tetragonal Sr$_2$Pt$_4$Si$_3$ (strontium platinum silicide) [#119] | DFT (PBEsol) | average volume per atom: 19 Å³/atom